V_O near the a-Al₂O₃/a-InGa₃Zn₂O₈ interface, site in the amorphous InGa₃Zn₂O₈ film, 3.9 Å off interface 2, bonds to 2 gallium and 1 zinc
functional: DFT-HSE06
remark: one site in one model; a metastable level; the glass itself may hold the carrier; this method missed its lab check
Fermi level above the amorphous InGa₃Zn₂O₈ VBM at which charge states +1 and 0 have equal formation energy: 1.96 eV
E_CBM(a-InGa₃Zn₂O₈) − ε(+1/0): 0.90 eV
Fermi level above the amorphous Al₂O₃ VBM at which charge states +1 and 0 have equal formation energy: 1.56 eV
E_CBM(a-Al₂O₃) − ε(+1/0): 3.87 eV

an O vacancy with added H near the interface of amorphous HfO2 on amorphous InGa3Zn2O8, 5.8 Å into the amorphous HfO2 from interface 1
functional: DFT-r2SCAN
remark: one site in one model; one charge is only metastable; the passivant doesn't stay bonded at the defect; the same calculation in HSE06 missed its lab check
Fermi level above the amorphous InGa₃Zn₂O₈ VBM at which charge states +3 and +1 have equal formation energy: 2.50 eV